First-principles data

When MgSiO3 (Cm) (at 2.5 GPa) is calculated with HSE06@PBE, the calculated band gap E_g is 3.84 eV. Experimentally, MgSiO3 (enstatite, Pbca) at ambient pressure has a band gap of 8.8 eV (300 K, normal-incidence specular reflectance). When Hf₃ZrO₈ (C2/m) is calculated with LAK, the effective mass of electrons is 0.87 m_e. We ran DFT (PBE) on Ta5TiC2N4 (Cm) and found that its average nearest-neighbor distance at the 3-coordinate Ti site is 2.032 Å. We ran HSE06@PBE on In₂GaAlN₄ (I4̄) (under +4.5% shear between [100] and [001]) and found that its calculated band gap E_g is 1.91 eV. When Ba2ScSbS6 (Fm-3m) is calculated with DFT (LDA), the E_f is -1.42 eV atom⁻¹. We ran WC on NaCu₃O₂ (R3̄m) (P = 2.5 GPa) and found that its effective mass of electrons is 4.15 m_e. We ran DFT (PBEsol) on Sc₂GeSnO₇ (Cm) (remark: doubtful) and found that its hole effective mass (harmonic mean over directions) is 3.523 m_e. We ran PET-OMAD-S (machine-learned potential) on ZnCd₂Se₂Te (P3m1) and found that its bulk elastic modulus is 50 GPa. We ran WC on NbSnS₄ (P3m1) (keeping the TiSnS₄ lattice) and found that its calculated band gap E_g is 0.00 eV. When Cs (Im3̄m) is calculated with DFT (PBEsol), the density of states within about 0.2 eV of the Fermi energy is 1.274 states/eV per atom and the average v_F is 5.328 10⁵ m/s. We ran DFT (PBE) on Ga₂AlSb₃ (Imm2) (remark: without LO-TO splitting) and found that its highest Γ-point phonon frequency is 306 cm⁻¹. We ran DFT (PBEsol) on CdHg₂Zn₃O₆ (Cm) (ε_biax = +1.5% in the (100) plane) and found that its E_strained − E_unstrained is 1.860 meV/atom and its average in-plane normal stress (+ tensile, − compressive) is 1.536 GPa.